Relaxed structures from a DFT study of the reaction GeCl4(g) + H* → GeCl3* + HCl(g) (exchange with a surface group; the two bonds swap partners) at a surface Si atom on H-covered Si(111)

They can include metastable forms and reference structures, such as a clean host or a free molecule. Learned potentials proposed many of the starting structures, and made any amorphous part.

A slab (Cl3GeH17Si72), relaxed in r2SCAN+rVV10 with the first 27 atoms held:
93
Lattice="11.5311 0 0 -5.7655 9.9862 0 0 0 27.5" pbc="T T F"
H 0 0 6
H 3.844 0 6
H 7.687 0 6
H -1.922 3.329 6
H 1.922 3.329 6
H 5.765 3.329 6
H -3.844 6.657 6
H 0 6.657 6
H 3.844 6.657 6
Si 0 0 7.49
Si 3.844 0 7.49
Si 7.687 0 7.49
Si -1.922 3.329 7.49
Si 1.922 3.329 7.49
Si 5.765 3.329 7.49
Si -3.844 6.657 7.49
Si 0 6.657 7.49
Si 3.844 6.657 7.49
Si 0 2.219 8.275
Si 3.844 2.219 8.275
Si 7.687 2.219 8.275
Si -1.922 5.548 8.275
Si 1.922 5.548 8.275
Si 5.766 5.548 8.275
Si -3.844 8.877 8.275
Si 0 8.877 8.275
Si 3.844 8.877 8.275
Si -0.002 2.221 10.624
Si 3.846 2.221 10.624
Si 7.688 2.219 10.621
Si -1.921 5.544 10.624
Si 1.922 5.547 10.627
Si 5.765 5.545 10.624
Si -3.843 8.876 10.625
Si 0.003 8.877 10.624
Si 3.841 8.877 10.624
Si 1.923 1.113 11.402
Si 5.769 1.11 11.41
Si 9.608 1.11 11.41
Si 0.002 4.438 11.417
Si 3.844 4.438 11.417
Si 7.688 4.435 11.41
Si -1.917 7.764 11.402
Si 1.923 7.765 11.417
Si 5.763 7.764 11.402
Si 1.923 1.112 13.751
Si 5.771 1.11 13.763
Si 9.607 1.111 13.763
Si 0.001 4.436 13.774
Si 3.846 4.436 13.774
Si 7.689 4.433 13.763
Si -1.917 7.764 13.751
Si 1.923 7.767 13.775
Si 5.763 7.764 13.752
Si -3.842 6.658 14.524
Si -5.762 9.984 14.524
Si -1.921 9.984 14.524
Si 7.689 0 14.562
Si -1.921 3.326 14.561
Si 1.924 3.327 14.561
Si 5.769 3.326 14.561
Si 0.001 6.656 14.561
Si 3.847 6.656 14.561
Si 7.69 -0.001 16.917
Si -1.92 3.326 16.916
Si 1.925 3.298 16.923
Si 5.77 3.326 16.917
Si -3.842 6.663 16.864
Si -0.023 6.67 16.924
Si 3.871 6.669 16.924
Si -5.757 9.981 16.864
Si -1.925 9.981 16.864
Si 1.924 5.546 17.609
Si -3.841 8.875 17.639
Si -0.007 2.194 17.669
Si 3.857 2.194 17.669
Si 7.691 2.217 17.681
Si -1.945 5.548 17.668
Si 5.794 5.548 17.67
Si -0.012 8.895 17.67
Si 3.862 8.895 17.669
H -3.841 8.875 19.134
H -0.005 2.126 19.158
H 3.855 2.125 19.158
H 7.692 2.218 19.175
H -2.003 5.583 19.157
H 5.853 5.584 19.158
H -0.073 8.928 19.158
H 3.924 8.927 19.157
Ge 1.925 5.545 20.009
Cl 0.213 4.56 20.873
Cl 3.636 4.555 20.872
Cl 1.928 7.522 20.871

A slab (Cl4GeH18Si72), relaxed in r2SCAN+rVV10 with the first 27 atoms held:
95
Lattice="11.5311 0 0 -5.7655 9.9862 0 0 0 30" pbc="T T F"
H 0 0 6
H 3.844 0 6
H 7.687 0 6
H -1.922 3.329 6
H 1.922 3.329 6
H 5.765 3.329 6
H -3.844 6.657 6
H 0 6.657 6
H 3.844 6.657 6
Si 0 0 7.49
Si 3.844 0 7.49
Si 7.687 0 7.49
Si -1.922 3.329 7.49
Si 1.922 3.329 7.49
Si 5.765 3.329 7.49
Si -3.844 6.657 7.49
Si 0 6.657 7.49
Si 3.844 6.657 7.49
Si 0 2.219 8.275
Si 3.844 2.219 8.275
Si 7.687 2.219 8.275
Si -1.922 5.548 8.275
Si 1.922 5.548 8.275
Si 5.766 5.548 8.275
Si -3.844 8.877 8.275
Si 0 8.877 8.275
Si 3.844 8.877 8.275
Si 0 2.219 10.624
Si 3.844 2.219 10.624
Si 7.688 2.219 10.624
Si -1.921 5.547 10.624
Si 1.922 5.548 10.625
Si 5.766 5.547 10.624
Si -3.843 8.876 10.623
Si 0.001 8.876 10.624
Si 3.844 8.876 10.624
Si 1.923 1.109 11.409
Si 5.766 1.109 11.41
Si 9.61 1.109 11.41
Si 0.001 4.438 11.411
Si 3.845 4.438 11.411
Si 7.688 4.438 11.41
Si -1.921 7.767 11.409
Si 1.923 7.766 11.411
Si 5.767 7.767 11.409
Si 1.924 1.108 13.761
Si 5.767 1.109 13.763
Si 9.611 1.108 13.763
Si 0.002 4.437 13.764
Si 3.845 4.438 13.765
Si 7.689 4.437 13.763
Si -1.921 7.766 13.761
Si 1.923 7.766 13.764
Si 5.768 7.766 13.761
Si -1.92 3.327 14.55
Si 1.924 3.325 14.55
Si 5.768 3.327 14.549
Si -3.842 6.656 14.548
Si 0 6.657 14.549
Si -5.763 9.985 14.548
Si -1.92 9.984 14.548
Si 1.924 9.985 14.55
Si 3.848 6.657 14.55
Si -1.92 3.327 16.901
Si 1.925 3.323 16.902
Si 5.769 3.327 16.901
Si -3.842 6.656 16.9
Si -0.002 6.658 16.901
Si 3.849 6.658 16.902
Si -5.763 9.985 16.9
Si -1.919 9.984 16.9
Si 1.924 9.985 16.902
Si 1.924 5.546 17.643
Si 0.002 2.217 17.665
Si 3.849 2.216 17.664
Si 7.69 2.217 17.665
Si -1.921 5.545 17.664
Si 5.77 5.545 17.665
Si -3.841 8.875 17.663
Si 0.003 8.876 17.665
Si 3.847 8.877 17.664
H 1.922 5.545 19.134
H -0.002 2.213 19.161
H 3.855 2.21 19.159
H 7.69 2.217 19.161
H -1.927 5.543 19.159
H 5.776 5.543 19.161
H -3.84 8.875 19.159
H 0.002 8.88 19.161
H 3.849 8.886 19.159
Cl 2.016 3.553 21.48
Cl 0.164 6.478 21.488
Cl 3.624 6.62 21.463
Ge 1.94 5.552 22.175
Cl 1.955 5.555 24.29

A slab (Cl3GeH17Si72), relaxed in r2SCAN+rVV10 with the first 27 atoms held:
93
Lattice="11.5311 0 0 -5.7655 9.9862 0 0 0 30" pbc="T T F"
H 0 0 6
H 3.844 0 6
H 7.687 0 6
H -1.922 3.329 6
H 1.922 3.329 6
H 5.765 3.329 6
H -3.844 6.657 6
H 0 6.657 6
H 3.844 6.657 6
Si 0 0 7.49
Si 3.844 0 7.49
Si 7.687 0 7.49
Si -1.922 3.329 7.49
Si 1.922 3.329 7.49
Si 5.765 3.329 7.49
Si -3.844 6.657 7.49
Si 0 6.657 7.49
Si 3.844 6.657 7.49
Si 0 2.219 8.275
Si 3.844 2.219 8.275
Si 7.687 2.219 8.275
Si -1.922 5.548 8.275
Si 1.922 5.548 8.275
Si 5.766 5.548 8.275
Si -3.844 8.877 8.275
Si 0 8.877 8.275
Si 3.844 8.877 8.275
Si 0 2.222 10.624
Si 3.844 2.222 10.624
Si 7.688 2.219 10.621
Si -1.919 5.547 10.624
Si 1.922 5.548 10.624
Si 5.764 5.547 10.624
Si -3.843 8.877 10.628
Si 0.003 8.875 10.624
Si 3.842 8.875 10.624
Si 1.922 1.113 11.409
Si 5.766 1.109 11.404
Si 9.61 1.109 11.404
Si 0.004 4.44 11.417
Si 3.842 4.44 11.417
Si 7.688 4.438 11.404
Si -1.918 7.765 11.409
Si 1.923 7.763 11.417
Si 5.763 7.765 11.409
Si 1.923 1.113 13.762
Si 5.766 1.109 13.753
Si 9.611 1.109 13.753
Si 0.004 4.439 13.774
Si 3.842 4.439 13.774
Si 7.689 4.439 13.753
Si -1.917 7.765 13.762
Si 1.923 7.763 13.774
Si 5.763 7.764 13.762
Si 3.845 -0.001 14.538
Si 7.689 0.002 14.538
Si 5.77 3.326 14.538
Si 9.609 3.327 14.539
Si -3.842 6.657 14.537
Si -5.763 9.984 14.537
Si 1.924 3.328 14.571
Si 0.002 6.657 14.571
Si 3.845 6.656 14.571
Si 7.689 0.004 16.884
Si 1.924 3.302 16.937
Si 5.773 3.325 16.884
Si 9.607 3.325 16.885
Si -3.841 6.66 16.883
Si -0.02 6.67 16.938
Si 3.868 6.668 16.938
Si -5.761 9.983 16.883
Si -1.923 9.984 16.884
Si 1.924 5.546 17.634
Si -0.02 2.204 17.668
Si 3.869 2.206 17.668
Si 7.69 2.217 17.656
Si -1.941 5.534 17.669
Si 5.791 5.533 17.668
Si -3.842 8.876 17.656
Si 0.002 8.902 17.668
Si 3.845 8.9 17.668
H -0.065 2.174 19.157
H 3.913 2.178 19.158
H 7.689 2.217 19.15
H -1.987 5.51 19.158
H 5.841 5.507 19.157
H -3.842 8.875 19.151
H 0 8.957 19.158
H 3.848 8.953 19.158
Ge 1.925 5.547 20.053
Cl 1.908 3.576 20.927
Cl 0.226 6.547 20.926
Cl 3.641 6.519 20.926
